Simulation summary

| crystal | symmetry | case | method | remark | result |
|---|---|---|---|---|---|
| CoNiFeCu | Pmm2 | -1.5% biaxial strain in the (001) plane | PBEsol | - | net spin moment 1.18 μB per atom |
| Mn2Ag | I4/mmm | - | MACE-MPA-0 (machine-learned potential) | not the ground state | C44 66.18 GPa; Poisson's ratio (Hill) 0.313; aggregate compressional wave velocity VP 3.899 km/s; aggregate shear-wave velocity VS 2.034 km/s; Debye temperature from elastic wave velocities 276.5 K |
| Ba2TlSbO6 | Fm-3m | -4.5% biaxial strain in the (001) plane, other dimensions held | PET-MAD-S 1.6 (machine-learned potential) | - | E_strain 70.08 meV/atom; half-trace of the in-plane stress tensor (compression negative) -19.13 GPa |
| LaPdCuLi | R3m, no. 160 | +3.6% shear deformation between [11-20] and [1-100] | HSE06 | - | calculated E_gap 0.00 eV |